crystal & space group & case & method & remark & result \\
\hline
non-crystalline HfO$_2$ carrying 6.7 OH per nm² of surface & - & Hf atom (in C7H11HfN; bonded to N and 5 C, and to 3 O of the surface) of the adsorbed product of the step O-H* + O-Hf(C5H5)(NMe2)2* → (O)2Hf(C5H5)(NMe2)* + HNMe2 (earlier: HfCp(NMe2)3 binds at O-H and loses NMe2 as HNMe2), adsorption density 0.84 nm⁻² & r²SCAN ΔSCF on r²SCAN+rVV10 geometries & not checked against measurements; one small patch, and a learned potential made the glass; the product may have lower forms; less sure for a transition metal in a compound & Hf 4f7/2 XPS chemical shift relative to hafnium bonded to 3 N and 5 C in gaseous cyclopentadienyl tris(dimethylamino)hafnium 0.13 eV; initial-state part of the Hf 4f7/2 shift (relative to Hf bonded to 3 N and 5 C in gaseous HfCp(NMe2)3) 0.82 eV; final-state (screening) part of the Hf 4f7/2 shift (relative to Hf bonded to 3 N and 5 C in gaseous HfCp(NMe2)3) -0.69 eV \\
beta-Si$_3$N$_4$ & P6$_3$/m, #176 & point defect Rh$_{\mathrm{Si}}$, charge -1, spin 1, about C1 symmetry, nucleus: Si with 4 N at 1.66 to 1.75 Å, 3.07 Å from the atom with the most spin & hybrid DFT (HSE06) & - & ∫(ρ↑ − ρ↓) dV over the atom's Voronoi cell 0.012 electrons; integrated s spin density inside the atomic PAW sphere 0.002 electrons; local p-channel spin population (PAW-sphere projection) 0.003 electrons; d-orbital spin population in the atom's PAW sphere 0.005 electrons \\
MoP & P-6m2, #187 & vacancy-mediated rhodium diffusion, at a Mo lattice site with a paired Mo vacancy, rich limits bounded by the pure elements or by spontaneously forming vacancies, no competing compounds included & RPBE on r²SCAN geometries & the same calculation in r2SCAN missed its lab check; diffusion in real samples may be far faster & activation energy of diffusion with equilibrium vacancies, Mo-rich 5.51 eV; activation energy of diffusion with equilibrium vacancies, P-rich 4.25 eV \\
ZB InP & - & point defect Ni$_{\mathrm{i}}$, most stable configuration on the diffusion path & hybrid DFT (HSE06) & the same calculation in r2SCAN missed its lab check & relaxation volume of the defect with charge 0 3.4 Å³ \\
amorphous Y2O3 & - & reaction Y-O + NH3 → Y-NH2 + H-O of one molecule with one Y-O bond, at one 2.12 Å bond picked for a low transition state, with the attacked Y bonded to 5 O, and the leaving O to 4 Y at angles of 96°, 98° and 160° to the bond & rev-vdW-DF2 on r²SCAN+rVV10 geometries & barely checked against measurements; a learned potential made the glass; other bonds change too; probably about 0.2 eV too low, to judge by coupled cluster on molecules; the search is unsure in glasses with a metal; next to no barrier is left with zero-point energy; the attacked bond doesn't fully break & ΔE‡ relative to the molecule's lowest minimum beside the bond 0.12 eV \\
(NH$_2$ + H)/AlN(10-10) at full coverage (one NH$_2$ atop each surface Al, one H atop each surface N) & - & band of the twist of NH2 bonded to Al and Hf (mixed with the bend of NH bonded to three Al; wag of NH2 bonded to Al and Hf; one mode per cell) at the reacting site after the step N-H* + HfCl4 → N-HfCl3* + HCl, supercell cross-section 0.9 nm² & DFT (PBEsol) & not checked against measurements; the product may have lower forms; rough, from few k-points & absolute IR intensity A per cell (E ∥ surface, both directions summed) 22 km/mol \\
amorphous In-Zn oxide (In:Zn = 1:5) & - & O atom (bonded to 4 Zn at 2.01 to 2.11 Å), defect-free, quenched sample 6 & LAK on r²SCAN geometries & such values missed their lab check; a learned potential made the glass & oxygen-17 quadrupolar coupling C_Q 2.55 MHz \\
layered hexagonal (held flat) AlN with Mg on 12.5% of the cation sites and Zr on 12.5% of the cation sites, with the dopants filling adjacent basal planes in turn & - & σ = 0, Al$_{36}$Mg$_6$Zr$_6$N$_{48}$ supercell & DFT (PBEsol) & not checked against measurements & cell length a 3.425 angstrom; lattice constant c 4.207 angstrom \\
W(110), with half a layer of O in threefold hollows (2×1) & - & band of the antisymmetric deformation of CH3 bonded to Si (6 modes per cell) at the reacting site after the step SiMe3(NMe2) → SiMe3* + NMe2*, 1.1 nm² cell & DFT (PBEsol) & not checked against measurements; the product may have lower forms & per-cell infrared absorption intensity for light polarized normal to the surface 7.2 km/mol \\
layered hexagonal (held flat) ZnO with Y on 12.5% of the cation sites and compensating vacancies on 6.25% of the cation sites & - & stress-free, one quasi-random Zn39Y6O48 cell & DFT (r2SCAN) & not checked against measurements & cell length a 3.460 angstrom; lattice constant c 4.490 angstrom \\
vacant O site near the junction of Al$_2$O$_3$ with the (001) surface of Si & - & bottom Si(001)/a-Al$_2$O$_3$ interface #2, 6.7 Å into the a-Al$_2$O$_3$, site bonded to 3 Al & TASK & one site in one model; shallow levels aren't counted; a lower structure may be missing & thermodynamically stable charge state with the Fermi level at the Si valence band maximum 2 e; thermodynamically stable charge state for E$_F$ at the Si CBM 0.00 e \\
aqueous equilibrium [Ce(H2O)8]³⁺ + C4H4O4²⁻ ⇌ [Ce(C4H4O4)(H2O)8]⁺ & - & ligand, in any protonation state: succinate & r²SCAN-D4/SMD//B3LYP-D4 with no outer waters & the same calculation in ωB97M-V/SMD missed its lab check; the method's mean absolute error on like measurements is 10.1 log units; Ce's f orbital was held fixed, which can move it by several kJ/mol & lg K for complex formation at 25 °C 16.4 \\
sapphire (Al$_2$O$_3$) & - & point defect Ca$_{\mathrm{Al}}$, defect charge 0, electron spin 1/2, point symmetry ~C1 & DD-PBE0 on HSE06 geometries & - & net spin magnetization summed over all Al sites -0.02 electrons; net spin magnetization summed over all Ca sites 0.01 electrons; net spin magnetization summed over all O sites 1.00 electrons \\
a-InGaZnO (In:Ga:Zn = 3:1:1) & - & In atom (bonded to 5 O and 1 H; to 5 O without the defect; 1.93 Å from the defect) at an O vacancy with one H 3.9 Å away (charge +1; as H on metal; the missing O was bonded to 1 In and 3 Zn; the metals nearest to the vacant site are Zn at 2.0 Å, Zn at 2.1 Å, Zn at 2.4 Å, In at 2.5 Å and In at 3.0 Å) & DFT (r2SCAN) & not checked against measurements; a learned potential made the glass; without the cell's charged background, about 0.2 eV higher per unit of positive charge; with the core hole its sign may differ & In 1s BE shift (initial state only) vs. mean In BE of the defect-free film 0.05 eV; In 1s binding energy shift without final-state effects, relative to the same atom in the absence of the defect -0.06 eV \\
rutile GeO$_2$ & P4$_2$/mnm, #136 & As$_{\mathrm{Ge}}$-As$_{\mathrm{Ge}}$ pair, charge +1, spin 1/2, about C2v symmetry, nucleus: Ge with 6 O at 1.86 to 1.91 Å, 3.44 Å from the atom with the most spin, mean of 2 alike & DD-PBE0 on HSE06 geometries & this charge is never the stable one & germanium-73 quadrupole coupling constant (QCC) 18.0 MHz; ∫(ρ↑ − ρ↓) dV over the atom's Voronoi cell 0.006 electrons \\
YAG (Y3Al5O12) & Ia-3d & interstitial Fe & hybrid DFT (HSE06) & a lower state may be missing; this method missed its lab check on levels & ZPL energy for electron capture by the +3 charge state 4.36 eV; relaxation energy E$_{rel}$ (electron capture, initial charge +3) 1.19 eV; average phonon energy ⟨ħω⟩ for electron trapping at a defect of charge +3 78 meV; lower-bound estimate of the Huang–Rhys parameter S for electron trapping in charge state +3 15.3; classical ΔE$_b$ for nonradiative electron capture at charge +3 2.11 eV; vertical emission energy for radiative electron capture by the +3 state 3.17 eV \\